When gaseous GeMe3(NEt2) (name: (diethylamino)trimethylgermane) is calculated with ωB97X-D3(BJ), the zero-point energy is 6.811 eV.
When the gas-phase dissociative electron attachment e⁻ + Co(acac)3 → Co(acac)2 + acac⁻ (acac: acetylacetonato) is calculated with PBE0-D3(BJ)//ωB97X-D3(BJ) (remark: not checked against measurements), the thermochemical threshold energy at 0 K is -1.11 eV.
We ran DFT (PBEsol) on PtLi in P-6m2, hexagonal (r2SCAN structure) and found that its product ρλ of resistivity and mean free path (constant mean free path, along a) is 7.30 ×10⁻¹⁶ Ω m², its product ρλ of resistivity and mean free path (constant mean free path, along c) is 31.4 ×10⁻¹⁶ Ω m² and its product ρλ of resistivity and mean free path (constant mean free path, from the conductivity's mean over directions) is 9.80 ×10⁻¹⁶ Ω m².
We ran HISS on interstitial hydrogen close to the interface of a-HfO2 on 1L WSe2 (0.4 Å into the monolayer WSe2 from interface 1, bonded to 1 O at charge +1, bonded to 1 Hf at charge -1) (remark: one site in one model; its depth differs with its charge; the same calculation in HSE06 missed its lab check) and found that its transition level above valence band of monolayer WSe2 (+1/-1) is 1.39 eV.
When the gas-phase reaction AlH2F → AlH2 + F is calculated with a collision-limit estimate on r2SCAN-D4//PBE0-D3(BJ) (remark: not checked against measurements), the log10 of an upper bound on the high-pressure rate constant in s⁻¹ (200 °C) is -54.5, the log10 of an upper bound on the high-pressure rate constant in s⁻¹ (300 °C) is -42.0 and the log10 of an upper bound on the high-pressure rate constant in s⁻¹ (400 °C) is -33.3.
When randomly placed Nb vacancies in Al3Nb in I4/mmm (D022 structure, 3.1 per 100 lattice sites, or 12% of the Nb sites, atoms at rest, averaged over directions) is calculated with PBEsol + Kubo-Greenwood (remark: not checked against measurements; the true value may be far higher, owing to localization; the host has few or slow carriers, so it may be off severalfold), the residual resistivity is 451 μΩ cm and the residual resistivity per defect concentration is 140 μΩ cm per % of sites.
When the cleavage of the Si–O bond by aqueous HF2⁻ in the Si(OH)3-OSi(OH)3 cluster model of SiO2 (no further explicit waters, etchant at 1 mol/L, associative path) is calculated with ωB97M-V/SMD//B3LYP-D4 (remark: this method missed its lab check; with so few waters the separated reactants lie too high, so the etchant seems too reactive), the electronic energy of the reactant complex relative to the separated reactants is -72.3 kJ/mol, the electronic energy of the first transition state relative to the separated reactants (Si-F forms) is -36.2 kJ/mol, the electronic energy of the intermediate relative to the separated reactants (adduct) is -61.4 kJ/mol, the electronic energy of the second transition state relative to the separated reactants (Si-O breaks and H transfer) is -28.7 kJ/mol and the electronic energy of the product complex relative to the separated reactants is -56.8 kJ/mol.
We ran B2GP-PLYP-D3(BJ)//ωB97X-D3(BJ) on gaseous CoCl2(NCMe) (name: (acetonitrile)dichlorocobalt) (remark: not checked against measurements) and found that its vertical ionization energy is 9.32 eV, its adiabatic ionization energy is 8.94 eV, its vertical electron affinity is 1.66 eV, its adiabatic electron affinity (the anion is in loosely held pieces) is 2.26 eV and its anion vertical detachment energy (the anion is in loosely held pieces) is 3.36 eV.
We ran r2SCAN-D4//ωB97X-D3(BJ) on electron-attachment-induced PF3 loss from gas-phase Ru(CO)(PF3) giving Ru(CO)⁻ (remark: not checked against measurements; a ground state's spin is unsure) and found that its thermochemical threshold energy at 0 K is 0.64 eV.
We ran DFT (r2SCAN) on an In atom (neighbours O at 2.12, 2.13, 2.14, 2.17, 2.28 and 2.32 Å; nearest metal In at 3.05 Å; 2.68 Å from the defect) at interstitial H (charge +1; as a hydroxyl; nearest metals In at 2.6 Å, Zn at 2.7 Å, In at 2.7 Å, Ga at 2.7 Å and In at 2.8 Å) in non-crystalline In–Ga–Zn oxide with [In]:[Ga]:[Zn] = 3:1:1 (remark: such values missed their lab check, which had only other elements; a learned potential made the glass) and found that its quadrupole coupling C_Q of ¹¹⁵In is 243 MHz and its field-gradient asymmetry η is 0.38.
We ran ωB97M-V/C-PCM//B3LYP-D4 on low-k OSG Si-C scission by OH⁻(aq) with N(CH3)4⁺(aq) (cluster model Si(OSiH3)3-CH3) (3 further explicit waters, etchant at 1 mol/L, its parts already together, associative path) (remark: this method missed its lab check) and found that its Gibbs energy barrier at 25 °C (largest rise from the reactants or any minimum reached first) is 117.8 kJ/mol and its log10 of the Eyring rate per bond in s⁻¹ (25 °C, 1 mol/L of preassociated etchant) is -7.8.
We ran PBEsol on HSE06 geometries on a V_{O}-V_{O} pair in hafnon (hafnium orthosilicate) (charge -1, spin 1/2, about C1 symmetry, nucleus: Hf with 7 O at 2.11 to 2.28 Å, 3.49 Å from the atom with the most spin) (remark: hardly checked against measurements for such a metal; this charge is never the stable one; the orbital term is left out, and may be large; the isotropic part lacks core polarization) and found that its isotropic ¹⁷⁷Hf hyperfine coupling a is 42.6 MHz and its axial ¹⁷⁷Hf hyperfine coupling b (A∥ = a + 2b) is 5.06 MHz.
When a Mg_{Si} center in β-silicon nitride (charge -2, Cs symmetry) is calculated with HSE06 at r2SCAN's lattice, the mean distance from Mg to 4 N neighbours (for the defect's Mg) is 1.943 Å.
When the third transition state in the aqueous cleavage of the Si-O bond of Si(OH)3-OGa(OH)2(H2O) (a cluster model of a silicate of Ga) by HF (3 further explicit waters, etchant at 1 mol/L, associative path; at this point: Si-O breaks) is calculated with ωB97M-V/SMD//B3LYP-D4, the Si-O Wiberg bond order (bond to the leaving group) is 0.21, the intrinsic atomic orbital charge on the central Si is 1.96 e and the intrinsic atomic orbital charge on the leaving O is -0.87 e.
When the surface reaction Ta(NH)Cl3(ads) → Ta(HCl)NCl2(ads) on N-terminated ε-TaN(10-11) is calculated with rev-vdW-DF2 (remark: this method puts whole depositions too far uphill), the reaction energy (each species adsorbed separately) is 1.59 eV.
When In-doped 3C-SiC (F-43m) with 3.12% of the Si sites substituted (1.5×10²¹ cm⁻³) (periodic array of neutral dopants, at the undoped r2SCAN lattice, no spin-orbit coupling) is calculated with HSE06 on r2SCAN geometries (remark: not checked against measurements; its carriers are neither clearly free nor bound; the valence band edge is ill-defined), the shift on doping of the lowest level into which the valence band edge splits (minority spin) is -0.372 eV, the spectral weight of the lowest level into which the valence band edge splits (minority spin) is 39 %, the shift on doping of the second-lowest level into which the valence band edge splits (minority spin) is 0.393 eV and the spectral weight of the second-lowest level into which the valence band edge splits (minority spin) is 57 %.